{"formula": "monoclinic zirconia", "case": "Gaᵢ migration, triply positive", "xc": "hybrid DFT (HSE06)", "migration barrier in the (1 0 0) plane [eV]": 2.28}
{"formula": "wurtzite zinc oxide", "case": "Heᵢ migration, net charge 0", "xc": "hybrid DFT (HSE06)", "energy barrier for migration along [0 0 1] [eV]": 0.93}
{"formula": "zinc-blende ZnTe", "case": "Hᵢ migration, singly negative", "xc": "hybrid DFT (HSE06)", "energy barrier for three-dimensional migration [eV]": 1.00}
{"formula": "CaF2", "sg": "Fm-3m", "case": "Br migration by the interstitial mechanism, fluorite-type, charge -1", "xc": "hybrid DFT (HSE06)", "migration barrier in the (1 1 1) plane [eV]": 0.29}
{"formula": "stibnite-type bismuth sulfide", "case": "Vac_Bi migration, ion charge: 3, path: the easiest", "xc": "HSE06 on a learned potential's paths", "migration energy ΔE_m [eV]": 1.41}
{"formula": "4H-silicon carbide", "case": "Nᵢ migration, net charge 0, unpaired electrons: 1", "xc": "CCSD(T) embedded in RPA+", "remark": "The program warned of lost_moment; this method missed its lab check", "migration barrier in the (0 0 1) plane [eV]": 2.44}
{"formula": "α-quartz silica", "case": "Znᵢ migration, net charge 0", "xc": "RPA+ on HSE06's orbitals", "remark": "this method missed its lab check", "migration energy barrier in the [0 0 1] direction [eV]": 0.08}
{"formula": "GaP", "case": "F migration by the interstitial mechanism, zinc-blende, charge -1", "xc": "RPA+ on r²SCAN's orbitals", "remark": "not checked against measurements", "migration barrier in all three dimensions [eV]": 1.13}
{"formula": "zinc-blende ZnSe", "case": "Fᵢ migration, singly negative", "xc": "RPA+ on r²SCAN's orbitals", "remark": "this method missed its lab check", "migration barrier in all three dimensions [eV]": 1.29}
{"formula": "rutile germanium dioxide", "case": "Agᵢ migration, doubly positive, unpaired electrons: 1", "xc": "hybrid DFT (HSE06)", "energy barrier for migration along [0 0 1] [eV]": 0.33}
{"formula": "diamond-cubic germanium", "case": "Fᵢ migration, singly negative", "xc": "DFT (r2SCAN)", "energy barrier for three-dimensional migration [eV]": 0.66}
{"formula": "zinc-blende ZnS", "case": "Caᵢ migration, doubly positive", "xc": "hybrid DFT (HSE06)", "remark": "this method missed its lab check", "migration barrier in all three dimensions [eV]": 0.79}
{"formula": "Ga2O3", "case": "Mo migration by the interstitial mechanism, β-phase, charge +2, unpaired electrons: 2", "xc": "hybrid DFT (HSE06)", "remark": "In r2SCAN a form with the displaced host atom further from the guest, or the host further rearranged, lies up to 0.3 eV below the lowest compact form; this method missed its lab check", "migration energy barrier in the [0 1 0] direction [eV]": 1.29}
{"formula": "orthorhombic yttrium fluoride", "case": "Sbᵢ migration, singly negative", "xc": "hybrid DFT (HSE06)", "remark": "The r2SCAN search in 64 sites also met a path whose top is at only about 0.5 eV; The lowest form's or the saddle's largest moves, in the smaller cell and then in HSE06, add up to over 0.8 Å, so HSE06's value is less sure", "migration barrier in the (0 1 0) plane [eV]": 0.73}
{"formula": "TaZn₂", "sg": "P6₃/mmc", "case": "Znᵢ migration, path: the easiest", "xc": "r²SCAN on a learned potential's paths", "migration energy ΔE_m [eV]": 0.14}
{"formula": "bixbyite indium oxide", "case": "In-vacancy-assisted migration of In-site Mg, net charge -4", "xc": "RPA+ on HSE06's orbitals", "remark": "The guest and the vacancy have formal charges of one sign, so they may repel, and be kept together only by the definition; this method missed its lab check", "migration barrier in all three dimensions [eV]": 2.02}